Simulation summary

Compound & Symmetry & System & Theory & Remark & Surface energy per unit area [J m-2] & experimental value \\
\hline
PtNiSi2 & Pmc21 & (010) surface, 17.6 Å film & MACE-MPA-0 (machine-learned potential) & - & 1.8 & - \\
TiCrO4 & Cmmm & (010) surface, 9.7 Å film & DFT (PBE) & - & 0.5 & - \\
VMnP & P4/nmm, no. 129 & (100) surface plane, 6.9 Å thick film & MACE-MPA-0 (machine-learned potential) & - & 1.9 & - \\
orthorhombic tridymite (SiO2) & C2221, no. 20 & (110) surface plane, 13.2 Å thick film & BLYP & doubtful: it includes the strain energy of another functional's geometry & 1.7 & SiO2 (amorphous, fused silica): mean surface energy = 0.3 J/m² (approximate, solid-vapour) \\
Rb2CdCl4 & I4/mmm & (100) surface, 13.0 Å film & DFT (r2SCAN) & doubtful: it includes the strain energy of another functional's geometry & 0.2 & - \\
Nb2C & P-3m1 & (11-20) surface, 4.7 Å film & DFT (PBE) & - & 3.0 & - \\
NbO & Pm-3m & (110) surface, 7.9 Å film & DFT (PBEsol) & - & 2.4 & - \\
ZrTi5N6 & C2/m, no. 12 & (010) surface plane, 13.7 Å thick film & r²SCAN+rVV10 & doubtful: it includes the strain energy of another functional's geometry & 3.3 & - \\
W2MoSi6 & C222 & (001) surface, 6.6 Å film & DFT (PBEsol) & doubtful: it includes the strain energy of another functional's geometry & 2.4 & - \\
6R-CaSi2 & - & (11-20) surface plane, 7.7 Å thick film & RPBE & doubtful: it includes the strain energy of another functional's geometry & 0.8 & - \\
ordered GeS0.2Se0.4Te0.4 & R3m, no. 160 & (11-20) surface plane, 8.0 Å thick film & DFT (PBEsol) & - & 0.3 & - \\
GaTaC2 & R3m, no. 160 & (11-20) surface plane, 6.9 Å thick film & DFT (PBEsol) & doubtful: it includes the strain energy of another functional's geometry & 2.1 & - \\
hexagonal close-packed Ru & - & (10-10) surface plane, 11.7 Å thick film & DFT (PBEsol) & - & 3.4 & - \\
LaCu2InO4 & C2/m, no. 12 & (010) surface plane, 3.6 Å thick film & DFT-LDA & doubtful: it includes the strain energy of another functional's geometry & 0.7 & - \\
Cd2HgS2Se & P3m1, no. 156 & (11-20) surface plane, 4.3 Å thick film & WC & doubtful: it includes the strain energy of another functional's geometry & 0.3 & - \\
Ta2Nb4C3 & C2/m, no. 12 & (110) surface plane, 5.9 Å thick film & PET-OMAD-S (machine-learned potential) & - & 3.0 & - \\